First-principles data

Ba(SCN)Cl·H2O (Pnma) by r2SCAN+rVV10 -> mean Bader atomic volume of chlorine 31.8 Å3
orthorhombic Sr₄In₃Al (Pmm2, orthorhombic) by r2SCAN -> atomic volume 35 A^3/atom
Ta4W3Cr (P4/mmm) by r2SCAN -> calculated bandgap energy 0.0 eV
hexagonal K₂S (P6₃/mmc, hexagonal) by r2SCAN+rVV10 -> heat of formation -1.2 eV/atom; vs experiment: K2S (Fm-3m): formation enthalpy -380.7 kJ/mol (298 K)